Computed values

CdInSbSe (R3m), Zn substituting for Cd, 1 in 7
functional: r2SCAN
a-axis length: 4.496 angstrom
c: 21.73 angstrom
mean distance between the dopant and its 4 nearest neighbours: 2.586 angstrom
atomic volume change ΔΩ/Ω$_0$: -1.419 %

tetragonal In$_2$ZnNiRh$_4$ (P4/mmm), neutral In vacancy (V$_{\mathrm{In}}$) (site 1 of 2), supercell size: 32 atoms, reference: pure elements
functional: r2SCAN
formation enthalpy: 3.3 eV

YTaO4 (I41md), (110) surface, 4.9 Å film
functional: r2SCAN
calculated band gap: 4.9 eV
observed: bulk YTaO4 (phase not stated): optical gap 5.0 eV (luminescence excitation spectrum)

sodalite-type Al$_6$Cd$_4$O$_{12}$Te, Hg atom occupying an Al lattice site (Hg$_{\mathrm{Al}}$), 1/12 substitution
functional: PBEsol
substitutional energy: 9.0 eV

triclinic GaIn$_7$Se$_4$S$_4$ (P1), neutral In vacancy (V$_{\mathrm{In}}$) (site 3 of 7), supercell size: 32 atoms, reference: pure elements
functional: rVV10
remark: doubtful
formation enthalpy: 2.3 eV

hexagonal RaO (11$\bar{2}$0) surface (P6$_3$/mmc), 3.9 Å slab
functional: PET-MAD-S 1.6 (machine-learned potential)
E$_{surf}$: 0.2 J m-2

monoclinic NaHClBr (010) surface (Cm), 4.4 Å slab
functional: TASK
remark: doubtful: the result may have an error that comes from the set-up or the analysis
calculated direct band gap: 7.474 eV

rhombohedral MnMgLi$_2$F$_6$ (R3), neutral Mg-on-Mn antisite (Mg$_{\mathrm{Mn}}$), supercell size: 40 atoms, reference: pure elements
functional: r2SCAN
formation enthalpy: -2.8 eV

rhombohedral Ga$_2$InRhSc$_4$ (10$\bar{1}$0) surface (R$\bar{3}$m), 4.1 Å slab
functional: HSE12s
E$_{vac}$ − E$_F$: 3.5 eV

rhombohedral Cu$_3$Ni$_2$Ru$_2$ (11$\bar{2}$0) surface (R3m), 6.4 Å slab
functional: AM05
remark: doubtful: the smearing may have much effect on the result
degree of spin polarisation around E$_F$: -8.63 %
largest on-site spin moment: 0.290 Bohr magnetons

C54-TiSi$_2$, Ru atom occupying a Si lattice site (Ru$_{\mathrm{Si}}$), 1/24 substitution
functional: r2SCAN
substitutional energy: 1.1 eV

monoclinic VNbTa$_3$ (C2/m), W atom occupying a Ta lattice site (W$_{\mathrm{Ta}}$) (next to 2 Nb, 8 Ta and 4 V), x_W = 16.7%
functional: PBEsol
mean density of states in a window of roughly ±0.4 eV centred on E$_F$: 1.278 states/eV per atom

orthorhombic Ti$_2$CaO$_4$ (Cmcm), Ba atom occupying a Ca lattice site (Ba$_{\mathrm{Ca}}$), x_Ba = 16.7%
functional: r2SCAN
mean density of states in a window of roughly ±0.4 eV centred on E$_F$: 0.405 states/eV per atom

MgHg2Te3 (Imm2), Ga substituting for Mg, 1 in 5
functional: PBEsol
remark: doubtful
substitutional energy: 1.3 eV

rhombohedral CuRh$_2$Sr$_3$ (R$\bar{3}$c), neutral Cu vacancy (V$_{\mathrm{Cu}}$), supercell size: 24 atoms, reference: pure elements
functional: r2SCAN
formation enthalpy: 0.7 eV

monoclinic Zn$_4$Cd$_2$MgS$_7$ (Cm), neutral S vacancy (V$_{\mathrm{S}}$) (site 3 of 7), supercell size: 28 atoms, reference: pure elements
functional: MACE-MPA-0 (machine-learned potential)
formation enthalpy: 2.9 eV